{"formula": "Q³ α-cristobalite SiO₂(101) surface (4.9 SiOH nm⁻²)", "case": "band of the bend of OH bonded to Si (mixed with the Si-O stretch of OH bonded to Si; motion of the slab's own bonds; the lower in wavenumber of 2 such; one mode per cell) at the reacting site before the step O-SiMe3* + ZrCl4 → O-ZrCl3* + SiMe3Cl (earlier: SiMe3(NMe2) binds at O-H and loses NMe2 as HNMe2), cell area 1.6 nm²", "xc": "r2SCAN+rVV10", "remark": "not checked against measurements", "infrared intensity (per cell, field normal to the surface) [km/mol]": 0.4}